Computed values

Calculations on PdPt2Te6 in #162 with LDA yield a calculated band-gap energy of 0.00 eV.